DFT results

crystal & symmetry & case & theory & remark & specific surface energy [J m-2] \\
\hline
alumotantite (aluminium tantalate) & - & (010) surface plane, 11.3 Å thick & PBE & doubtful: it includes the strain energy of another functional's geometry & 1.30 \\
Cu2GaBi & P-6m2 & (11-20) surface, 8.1 Å film & PW91 & doubtful: it includes the strain energy of another functional's geometry & 0.55 \\
rutile VO2 & P42/mnm & (100) surface, 4.6 Å film & LDA & doubtful: it includes the strain energy of another functional's geometry & 1.16 \\
InBP$_{2}$ & No. 160 & (11$\bar{2}$0) surface plane, 3.7 Å thick & PBE & - & 0.10 \\
ordered TiSi$_{0.5}$Ge$_{0.5}$ & No. 12 & (100) surface plane, 6.5 Å thick & PBEsol & - & 1.21 \\
VW3Si8 & Immm & (010) surface, 11.8 Å film & PBE & - & 2.43 \\
half-Heusler magnesium silver antimonide & - & (110) surface plane, 6.9 Å thick & r2SCAN & doubtful: it includes the strain energy of another functional's geometry & 0.71 \\
ordered MgS$_{0.5}$Se$_{0.5}$ & No. 156 & (11$\bar{2}$0) surface plane, 8.3 Å thick & PBE & - & 0.46 \\
Rb$_{2}$Pd$_{3}$Se$_{4}$ & No. 70 & (010) surface plane, 11.3 Å thick & PET-OMat-S (machine-learned potential) & - & 0.61 \\
B2 CoFe & - & (110) surface plane, 5.9 Å thick & MACE-MPA-0 (machine-learned potential) & - & 2.38 \\
TiNbCu$_{2}$ & No. 10 & (100) surface plane, 9.6 Å thick & r2SCAN & doubtful: it includes the strain energy of another functional's geometry & 2.24 \\
CsCl-type MgRh & Pm-3m & (110) surface, 13.1 Å film & revPBE & doubtful: it includes the strain energy of another functional's geometry & 1.38 \\